DFT results

When MnAu2Ag6 (space group P-1) (+1% uniaxial strain along [100]) is calculated with HSE06, the theoretical band-gap energy is 0.00 eV.
We ran HSE06 on Zr3AlO (space group Cmcm) (+1.5% biaxial strain in the (001) plane) and found that its theoretical band-gap energy is 0.00 eV.
We ran HSE06+D3 on La2SnBr2 (space group R-3m) (+2% biaxial strain in the (0001) plane, other dimensions held) and found that its theoretical band-gap energy is 0.71 eV.
When C5H3I2N (space group Fmm2) is calculated with PBEsol0, the theoretical band-gap energy is 4.80 eV.
We ran r2SCAN on Ga5InN6 (space group Pmm2) and found that its theoretical band-gap energy is 1.42 eV.
We ran BEEF-vdW on Ca2MgCo2 (space group Immm) and found that its theoretical band-gap energy is 0.00 eV.
We ran PBEsol on Rb2CaCl2I2 (space group I4/mmm) and found that its theoretical band-gap energy is 4.10 eV.
We ran HSE06 on PbCl2-type CdF2 (+3% biaxial strain in the (010) plane, other dimensions held) and found that its theoretical band-gap energy is 4.83 eV. Measurements on unstrained CdF2 (Fm-3m) find a band gap of 8.0 eV (approximate value).